First-principles data

| crystal | symmetry | theory | result |
|---|---|---|---|
| Cs6ZnF8 | R-3 | r2SCAN | mean electron mass 0.51 electron masses |
| RaSeF6 | R-3m | r2SCAN shifted to the HSE06 gap | refractive index at long wavelengths 1.71; electronic permittivity 2.92; refractive index at 589 nm 1.74; birefringence at long wavelengths 0.027; birefringence at 589 nm 0.025; Abbe number 34 |
| C6H18SSi2 | C2/c | r2SCAN+rVV10 shifted to the HSE06 gap | refractive index at long wavelengths 1.62; electronic permittivity 2.64; refractive index at 589 nm 1.64; birefringence at long wavelengths 0.058; birefringence at 589 nm 0.063; Abbe number 47 |
| Cs2PtTeSe | Imm2 | r2SCAN+rVV10 | distance to the next valence band 0.55 eV |